Compound; Symmetry; System; Method; Result
tetragonal B2CS; I-42d, tetragonal; -; DFT (LDA); effective mass of electrons 0.36 m₀
rhombohedral SnB2TiS6; R-3, rhombohedral; +1% biaxial strain in (0001), no Poisson relaxation; DFT-HSE06; "calculated minimum direct band gap 1.302 eV; E_strained − E_unstrained 2.112 meV per atom; ⟨σ∥⟩ (tension positive) 1.641 GPa"
Mg5Pd; P-62m; -; optB88-vdW; density of states N(E) averaged over approximately EF ± 0.2 eV 0.363 states/eV per atom
Ti2VPt; P4/mmm; -; DFT-HSE06; "stiffness matrix element C13 136.7 GPa; stiffness matrix element C33 286.0 GPa; stiffness matrix element C44 83.56 GPa; Poisson's ratio νH in the Hill approximation 0.352; polycrystalline longitudinal sound velocity 5.345 km s⁻¹; S-wave velocity of the polycrystalline material 2.557 km s⁻¹"